First-principles data

With optB86b-vdW, we obtain for tetragonal BaAu2ZnGa (I-4m2) an energy of formation of -0.6 eV per atom. With optB86b-vdW, we obtain for monoclinic Ba2Nb2O7 (C2/m) (remark: doubtful: it includes the strain energy of another functional's geometry) an energy of formation of -3.1 eV per atom. Calculations on triclinic ordered Zn1.5Cd0.5As2O7 (P1) with hybrid DFT (HSE06) yield an energy of formation of -1.4 eV per atom. With DFT (r2SCAN), we obtain for tetragonal LaSnC (P4/nmm) an energy of formation of 0.3 eV per atom. With MS-B86bl, we obtain for cubic Cr6PdPtN2 (Fm-3m) an energy of formation of -0.1 eV per atom. With DFT (r2SCAN), we obtain for tetragonal TiGa2Al (I4/mmm) an energy of formation of -0.4 eV per atom. With SevenNet-0 (machine-learned potential), we obtain for tetragonal TaPO5 (P4/nmm) an energy of formation of -2.6 eV per atom. With BLYP, we obtain for tetragonal GaNbO4 (I-4) an energy of formation of -2.4 eV per atom.